Computed values

tetragonal TiSrO₃ in I4/mcm, No. 140, Ti-site Cr (Cr_Ti), net spin moment: 2 μB for charge 0, 3 μB for charge -1 by r2SCAN meta-GGA (remark: depends on the cell's size; may include a distortion of the host itself; this method missed its lab check) => (0/-1) CTL above the VBM 0.97 eV, (0/-1) CTL below the CBM 1.33 eV
GaAs, Ga-site Zn next to an As-site vacancy (Zn_Ga–V_As), net spin moment: 0 μB for charge +2, 1 μB for charge +1 by DD-r²SCAN (remark: one charge is never the lowest (negative U)) => (+2/+1) CTL above the VBM 0.46 eV, (+2/+1) CTL below the CBM 0.89 eV
cubic AlGa₃P₄ in P4̄3m, No. 215, Al-site Rh (Rh_Al), alloy with an ordered atomic arrangement by HSE06 hybrid DFT (remark: less sure for a partly filled d or f shell; a charge may not be stable; a lower state may be missing) => (+2/+1) CTL above the VBM 0.09 eV, (+2/+1) CTL below the CBM 2.20 eV
BN in F-43m, Li on B's site by r²SCAN with HSE06 band edges (remark: may be too deep; the host's gap may be too narrow) => (+1/0) CTL above the VBM 0.73 eV, (+1/0) CTL below the CBM 5.06 eV
GaP, Ga-site Ba (Ba_Ga) by DD-RSH-CAM (remark: not converged with the cell's size; this method missed its lab check) => (+1/0) CTL above the VBM 0.63 eV, (+1/0) CTL below the CBM 1.68 eV
bromellite (BeO), Be-site Nb (Nb_Be) by G0W0 from r²SCAN + r²SCAN relaxation energies (remark: less sure for a partly filled d or f shell; an unsure finite-size correction; the host's gap may be too narrow; not converged with the cell's size; not checked against measurements) => (+3/+2) CTL above the VBM 3.26 eV, (-3/-4) CTL above the VBM 10.11 eV
Al_W+V_S defect complex in free-standing 2H-WS₂ single layer by r²SCAN+rVV10 with spin–orbit coupling (remark: such values missed their lab check) => (+1/0) CTL above the VBM -0.13 eV, (+1/0) CTL below the CBM 1.84 eV, vacuum-referenced (+1/0) charge transition level -5.85 eV, (0/-1) CTL above the VBM 0.84 eV, (0/-1) CTL below the CBM 0.87 eV, vacuum-referenced (0/-1) charge transition level -4.88 eV
t-ZrO₂, Zr-site Gd (Gd_Zr) by DD-RSH-CAM (remark: this method missed its lab check; 4f levels left out) => (+1/-1) CTL above the VBM 2.14 eV, (+1/-1) CTL below the CBM 4.49 eV
ZrHfO₄ in Pc, No. 7, O self-interstitial (Oᵢ), net spin moment: 1 μB for charge -1, 0 μB for charge -2 by HSE06 hybrid DFT (remark: one charge is never the lowest (negative U)) => (-1/-2) CTL above the VBM 1.75 eV, (-1/-2) CTL below the CBM 3.87 eV
GaN, N-site F next to Ga-site Sc (F_N–Sc_Ga), net spin moment: 1 μB for charge +1, 0 μB for charge 0 by HISS (remark: one charge is never the lowest (negative U); it has rearranged away from the named sites; this method missed its lab check) => (+1/0) CTL above the VBM 2.92 eV, (+1/0) CTL below the CBM 1.13 eV
an adatom of K on free-standing monolayer GaSe by HSE06 hybrid DFT (remark: depends on the cell's size; such values missed their lab check) => (0/-1) CTL above the VBM 2.53 eV, (0/-1) CTL below the CBM 0.31 eV, vacuum-referenced (0/-1) charge transition level -3.78 eV
cubic Al₈SbAs₇ in F4̄3m, No. 216, Cl interstitial defect (Clᵢ), alloy with an ordered atomic arrangement by HSE06 hybrid DFT (remark: a lower state may be missing; this method missed its lab check) => (+1/-1) CTL above the VBM 0.68 eV, (+1/-1) CTL below the CBM 0.99 eV
GaSb, Ga-site vacancy (V_Ga), net spin moment: 2 μB for charge -1, 1 μB for charge -2 by HISS (remark: the spin is unsure; this method missed its lab check) => (-1/-2) CTL above the VBM 0.39 eV, (-1/-2) CTL below the CBM 0.69 eV
α-quartz SiO₂, Si-site Sn next to a Si-site vacancy (Sn_Si–V_Si), net spin moment: 0 μB for charge 0, 1 μB for charge -1 by DD-r²SCAN (remark: the same atoms are lower as another defect) => (0/-1) CTL above the VBM 4.37 eV, (0/-1) CTL below the CBM 6.21 eV
O at an interstitial site in amorphous In-Ga oxide (In:Ga = 1:5 at. ratio), site whose q = 0 relaxed structure is a peroxide, cation distances 1.97 Å (Ga) and 2.01 Å (Ga) for one O, 1.95 Å (Ga) and 2.23 Å (In) for the other by HSE06 (relaxed in HSE06) (remark: a learned potential made the glass; not checked against measurements, and a related check on crystals missed; one site in one model) => (-1/-2) CTL above the VBM 1.43 eV
Zn4SeS3 in P-43m, Fe on Zn's site, an ordered alloy by DD-RSH-CAM (remark: less sure for a partly filled d or f shell; this method missed its lab check) => (+1/0) CTL above the VBM 1.01 eV, (+1/0) CTL below the CBM 2.70 eV